Computed values

| crystal | case | method | remark | result |
|---|---|---|---|---|
| Si(100)-2×1 surface saturated with H–Si–Si–OH dimers, all oriented the same way within a row | Ni atom (in C10H10Ni; bonded to 8 C) of reacted NiCp2 (inserted into a surface Si-Si bond), at a coverage of 0.85/nm² | r2SCAN+rVV10 | the surface is metastable, as it has a lower form; other products may be lower | shortest Ni–C bond length 1.89 Å; largest bond length d(Ni–C) 2.15 Å; z − z(top heavy atom of the adsorbate-free surface) 2.7 Å |
| bare Rh(111) slab | Ni atom (in C3NiO3; bonded to 3 C, and to 3 Rh of the surface) of the adsorbed product of the step Ni(CO)4 → Ni(CO)3* + CO*, at a coverage of 1.01/nm² | r2SCAN+rVV10 | the product may have lower forms | shortest Ni–C bond length 1.77 Å; largest bond length d(Ni–C) 1.95 Å; minimum Ni–Rh bond distance to the substrate 2.52 Å; longest Ni–Rh bond length to the surface 2.58 Å; z − z(top heavy atom of the adsorbate-free surface) 2.1 Å |